As1 Ge2 Hg2 P3 (space group C2, monoclinic) by HSE06 hybrid DFT => directionally averaged hole effective mass (harmonic mean) 0.098 m₀
Be2 Cd1 Hg1 Te4 (space group I-42m, tetragonal) by vdW-DF2 => directionally averaged hole effective mass (harmonic mean) 0.155 m₀, G_VRH 18.03 GPa, E_VRH 46.66 GPa, elastic stiffness constant C11 52.63 GPa, elastic stiffness constant C12 28.92 GPa, elastic stiffness constant C13 29.31 GPa
Rb3BiS4 (space group I-43m) by TASK => directionally averaged hole effective mass (harmonic mean) 2.568 m₀
P2 S3 (space group Pmn21, orthorhombic) by r2SCAN+D3(BJ) => directionally averaged hole effective mass (harmonic mean) 1.723 m₀
Ba1 In4 O8 Pb1 (space group P2/m, monoclinic) by r2SCAN meta-GGA => directionally averaged hole effective mass (harmonic mean) 1.616 m₀, mixing energy relative to PbIn2O4 and BaIn2O4 in the R-3m structure -7.008 meV per atom
S1 Se1 W1 (space group C2/m, monoclinic) by rev-vdW-DF2 => directionally averaged hole effective mass (harmonic mean) 0.812 m₀, mixing energy relative to WSe2 and WS2 in the P63/mmc structure 0.514 meV per atom
Al8 Fe1 Ru3 Ti4 (space group P-43m, cubic) by vdW-DF2 (remark: doubtful: the gap is so narrow that the bands may be inverted) => directionally averaged hole effective mass (harmonic mean) 0.779 m₀
Mg2 S4 Se1 Zn3 (space group I-4m2, tetragonal) by PBEsol+D3(BJ) (remark: doubtful) => directionally averaged hole effective mass (harmonic mean) 0.464 m₀
Al3As2Sb (space group P63mc) by r2SCAN meta-GGA => directionally averaged hole effective mass (harmonic mean) 0.277 m₀
S1 Te1 W1 (space group Pm, monoclinic), 2D sheet, 2 layers by HSE06+D3 (remark: doubtful) => directionally averaged hole effective mass (harmonic mean) 1.044 m₀
La1 O3 Sc1 (space group P-6m2, hexagonal) by TPSS => directionally averaged hole effective mass (harmonic mean) 1.507 m₀
Pb4 S4 Se1 Sn1 (space group Imm2, orthorhombic) by r2SCAN meta-GGA (remark: doubtful) => directionally averaged hole effective mass (harmonic mean) 0.115 m₀
Ga2 In2 S3 Se1 (space group Cm, monoclinic) by DFT-LDA => directionally averaged hole effective mass (harmonic mean) 0.245 m₀
As2 Ge1 Mg2 P2 Si1 (space group C2, monoclinic) by r2SCAN meta-GGA => directionally averaged hole effective mass (harmonic mean) 0.307 m₀, mixing energy relative to MgSiPAs and MgGePAs in the I212121 structure -0.515 meV per atom
BaGeP2 (space group I-42d) by r2SCAN meta-GGA => directionally averaged hole effective mass (harmonic mean) 0.406 m₀
Pb1 Sn1 Te2 (space group Amm2, orthorhombic) by r2SCAN+rVV10 (remark: doubtful) => directionally averaged hole effective mass (harmonic mean) 0.143 m₀; vs expt.: Pb0.50Sn0.50Te (alloy, NaCl type, Fm-3m): hole mass = 0.385 m_e (4.5e+20 carriers per cm³, 77 K, susceptibility mass, p-type, Drude fit, infrared reflectivity)
In2Al3P4Sb (space group R3m) by DFT (PBEsol) => directionally averaged hole effective mass (harmonic mean) 0.261 m₀, G_VRH 35.63 GPa, E_VRH 91.32 GPa, elastic stiffness constant C11 123.4 GPa, elastic stiffness constant C12 45.25 GPa
Cu2InAlS4 (space group I-42m) by DFT (PBEsol) => directionally averaged hole effective mass (harmonic mean) 0.357 m₀, G_VRH 30.12 GPa, E_VRH 80.68 GPa, elastic stiffness constant C11 108.9 GPa, elastic stiffness constant C12 75.03 GPa
Ag1 Cl6 Fr1 Sn1 (space group P312, trigonal) by r2SCAN+SOC (remark: doubtful) => directionally averaged hole effective mass (harmonic mean) 7.315 m₀
Al5 As1 Ga1 P5 (space group P1, triclinic) by r2SCAN+D3(BJ)-ATM => directionally averaged hole effective mass (harmonic mean) 0.327 m₀, mixing energy relative to Ga6P5As and Al6P5As in the C2 structure 3.293 meV per atom
Al1 Cu2 In1 Te4 (space group I-42m, tetragonal) by HLE17 => directionally averaged hole effective mass (harmonic mean) 0.277 m₀
K2 Li1 Na1 Te2 (space group P-4m2, tetragonal) by r2SCAN meta-GGA (remark: doubtful) => directionally averaged hole effective mass (harmonic mean) 0.773 m₀
CsRhSe2 (space group R3m) by DFT-LDA => directionally averaged hole effective mass (harmonic mean) 1.120 m₀
Br6 Pb1 Th1 (space group P-31c, trigonal) by r2SCAN+rVV10 => directionally averaged hole effective mass (harmonic mean) 0.633 m₀
Ag2 Ga1 In1 Mg4 S8 (space group Amm2, orthorhombic) by mTASK (remark: doubtful) => directionally averaged hole effective mass (harmonic mean) 5.338 m₀
Rb2 S2 Se2 Sr1 Zn2 (space group Cm, monoclinic) by HLE16 (remark: doubtful) => directionally averaged hole effective mass (harmonic mean) 1.398 m₀
O1 Pb1 (space group Pnma, orthorhombic) by BEEF-vdW => directionally averaged hole effective mass (harmonic mean) 2.052 m₀
BiSbS2I2 (space group Pmn21) by r2SCAN+D3(BJ) => directionally averaged hole effective mass (harmonic mean) 0.656 m₀
In2SeS, sheet by DFT (PBEsol) (remark: doubtful) => directionally averaged hole effective mass (harmonic mean) 3.904 m₀
Cd2 Se1 Te2 Zn1 (space group Cm, monoclinic) by r2SCAN-L => directionally averaged hole effective mass (harmonic mean) 0.227 m₀
F2 Hf1 O6 P2 (space group P-3m1, trigonal) by MS2 (remark: doubtful) => directionally averaged hole effective mass (harmonic mean) 2.219 m₀
CsAsS3 (space group Immm) by DFT (PBEsol) (remark: doubtful) => directionally averaged hole effective mass (harmonic mean) 1.020 m₀